Q: What does r²SCAN give for an iron interstitial defect in normal spinel MgAl2O4?
A: The Bader charge of the Fe atom in charge state +3 is 1.82 e, the Bader charge of the Fe atom in charge state +2 is 1.32 e, the Bader charge of the Fe atom in charge state +1 is 0.72 e, the Bader charge of the Fe atom in charge state 0 is -0.10 e and the Bader charge of the Fe atom in charge state -1 is -0.68 e.

Q: What does r²SCAN+rVV10 give for an iron interstitial defect in Te-I?
A: The Bader charge of the Fe atom in charge state +2 is 0.68 e, the Bader charge of the Fe atom in charge state +1 is 0.56 e and the Bader charge of the Fe atom in charge state 0 is 0.44 e.